Simulation summary

Ru(0001) with a quarter monolayer of atomic oxygen adsorbed at hcp hollows in a (2×2) arrangement, surface Ru atom (bonded to O and 9 Ru, and to Br of the adsorbate; 1.1 Å below the adsorbate-free surface's top heavy atom; one of 3 alike) beside reacted SiBr4 (split into Br2Si (on O and Ru) and 2 × Br (on Ru)), adsorbate coverage of 0.99 per nm² by PBEsol ΔSCF on r2SCAN+rVV10 geometries (remark: its lab check passed, but had no case like this; other products may be lower) -> Ru 3d5/2 core-level binding energy relative to EF (calibrated against one experimental peak) 280.09 eV, Ru 3d5/2 relative binding energy (substrate line set to zero) 0.10 eV